DFT results

MACE-MPA-0 (machine-learned potential) run on ordered Sn0.25Ge0.25Si0.5O2 in Pm, monoclinic finished: formation energy = -2.20 eV per atom
GFN1-xTB (tight binding) run on W4S7Se in Pm finished: computed smallest direct gap = 1.903 eV
MACE-MPA-0 (machine-learned potential) run on SrRuO3 in I4/mcm, +2.4% uniaxial strain along [110], other dimensions held finished: energy relative to the unstrained cell = 5.070 meV/atom, uniaxial stress, positive in tension = 5.223 GPa
SevenNet-l3i5+D3(BJ) (machine-learned potential) run on Cu2InAlO4 in Imm2, -3% biaxial strain in the (100) plane finished: volume = 11.5 Å³ per atom